trivalent Si center back-bonded to two Si atoms and one O atom near the Si(001)/HfSiO4 interface, 0.7 Å into the Si from interface 1, the upper (001) face of Si against HfSiO4, total charge 0, reaction: Si• + HCl → Si-Cl + H by HSE06 hybrid DFT (remark: one path at one site in one model; not checked against measurements) -> E(separated products) − E(separated reactants) 0.68 eV